Simulation summary

- an O vacancy with 2 Y in place of 2 Hf beside it near the interface of monoclinic HfO2(001) on amorphous SiO2, 0.2 Å into the monoclinic HfO2 from interface 1: HSE06 (remark: one site in one model) net spin moment, q = -2 0.00 μ_B
- near-interface V_O, SiO2 on the polar faces of Al0.25Ga0.75N, 1.0 Å into the amorphous SiO2 from interface 1, the metal face, (0001), of Al0.25Ga0.75N against SiO2, at a site bonded to 1 Al + 1 Si: HSE06 (remark: one site in one model) net spin moment, q = 0 0.00 μ_B, shortest Si-Al internuclear distance across the vacancy with the defect in charge state 0 2.61 Å